Computed values

Calculations on a supported Ni_4 cluster on θ-TaN(0001) terminated by a complete NH layer at the next N positions (lowest flat-lying form) with GGA-PBEsol (remark: the flat form may be barely stable, or a saddle; an idealized termination) yield a shortest Ni-Ni bond length in the cluster of 2.41 Å, a shortest distance to a surface N atom of 1.80 Å, a net Bader charge of the cluster of 1.39 e, a total Hirshfeld spin moment of the cluster of 0.3 μ_B and an E_adh (vs. isolated cluster at its as-adsorbed geometry, positive if bound) of 7.34 eV.